DFT results

| formula | theory | remark | result |
|---|---|---|---|
| single Co adatom on the Cu_0.75Bi_0.25 top layer of Cu(111) | RPBE | not checked against measurements; the added element's arrangement is assumed | hopping diffusion barrier in the easiest direction 0.456 eV; barrier for exchange with a surface atom 0.616 eV |
| a single Os adatom on W(100) | RPBE | the same calculation in r2SCAN+rVV10 missed its lab check on barriers | hopping diffusion barrier in the easiest direction 1.672 eV; hopping diffusion barrier in the second easiest direction 1.766 eV; barrier for exchange with a surface atom 1.701 eV |
| a single Zn adatom on bare α-Al2O3(0001) | rev-vdW-DF2 | the same calculation in r2SCAN+rVV10 missed its lab check on barriers | hopping diffusion barrier in the easiest direction 0.119 eV |
| a single In adatom on bare ZrN(100) | rev-vdW-DF2 | the same calculation in r2SCAN+rVV10 missed its lab check on barriers; the program warned about an electronic state | hopping diffusion barrier in the easiest direction 0.510 eV |
| single Re atom adsorbed on Au(111) | RPBE | the same calculation in r2SCAN+rVV10 missed its lab check on barriers | hopping diffusion barrier in the easiest direction 0.103 eV; barrier for exchange with a surface atom 0.184 eV |
| single N atom adsorbed on Pt(100) | DFT-PBEsol | the same calculation in r2SCAN+rVV10 missed its lab check on barriers | hopping diffusion barrier in the easiest direction 0.308 eV |
| single Mn adatom supported on a MoSe2 monolayer sheet | DFT-PBEsol | the same calculation in r2SCAN+rVV10 missed its lab check on barriers; a closer site of lower spin may have been missed | hopping diffusion barrier in the easiest direction 0.331 eV |
| single tungsten adatom on molybdenum (110) subjected to 3% in-plane biaxial compression | DFT-PBEsol | not checked against measurements | hopping diffusion barrier in the easiest direction 0.699 eV |
| isolated W adatom on Ru(0001) covered with 0.25 ML of N | DFT-PBEsol | not checked against measurements; the added element's arrangement is assumed | hopping diffusion barrier in the easiest direction 0.796 eV |
| lone Mg adatom on bare wurtzite ZnO(10-10) | rev-vdW-DF2 | the same calculation in r2SCAN+rVV10 missed its lab check on barriers; the adatom is metastable, as it's lower once it enters or rearranges the surface | hopping diffusion barrier in the easiest direction 0.278 eV; hopping diffusion barrier in the second easiest direction 1.330 eV |
| single Sb adatom on clean GaN(10-10) | DFT-PBEsol | the same calculation in r2SCAN+rVV10 missed its lab check on barriers | hopping diffusion barrier in the easiest direction 0.737 eV; hopping diffusion barrier in the second easiest direction 1.593 eV |
| single Al adatom on 3% biaxially tensile-strained Ta(110) | r²SCAN+rVV10 | not checked against measurements | hopping diffusion barrier in the easiest direction 0.521 eV |
| a single Re adatom on Rh(110) | r²SCAN+rVV10 | this method missed its lab check on barriers; the adatom is metastable, as it's lower once it enters or rearranges the surface; it may sink or react before it hops; the slab's magnetism may be an artefact | hopping diffusion barrier in the easiest direction 0.411 eV; hopping diffusion barrier in the second easiest direction 2.052 eV; barrier for exchange with a surface atom 0.416 eV |
| a single Au adatom on Si(111), with one F on each top Si atom | DFT-PBEsol | the same calculation in r2SCAN+rVV10 missed its lab check on barriers; the adatom is metastable, as it's lower once it enters or rearranges the surface; it may sink or react before it hops; an idealized termination | hopping diffusion barrier in the easiest direction 0.243 eV |
| a single Zr adatom on Ir(111) | RPBE | the same calculation in r2SCAN+rVV10 missed its lab check on barriers | hopping diffusion barrier in the easiest direction 0.379 eV |
| a single Zn adatom on Al(111) | RPBE | the same calculation in r2SCAN+rVV10 missed its lab check on barriers | hopping diffusion barrier in the easiest direction 0.049 eV |